First-principles data

[rev-vdW-DF2] elementary step Si(CH3)2(CHCH2)* → Si(CH3)2* + CH2CH* over Al/Cu-terminated η2-CuAl(001) with lattice axes ordered b < c < a: C-Si distance in the transition state (breaking bond) = 2.87 Å, magnitude of the transition state's imaginary frequency (rigid slab) = 113 cm-1, net Bader charge on the adsorbate in the transition state = -0.55 e, zero-point correction to the forward barrier = -0.04 eV
[rev-vdW-DF2] the reaction SiH3CH3* → CH3* + SiH3* on Si-terminated tetragonal MoSi2(112) precovered with 6.5 Br per nm², 1.24 nm² cell (remark: the layer has a lower arrangement that the search missed; the surface itself rearranges; the layer rearranges into a higher form than its reference, and a lower one may exist): C-Si distance in the transition state (breaking bond) = 2.12 Å, magnitude of the transition state's imaginary frequency (rigid slab) = 87 cm-1, net Bader charge on the adsorbate in the transition state = -0.33 e, zero-point correction to the forward barrier = -0.04 eV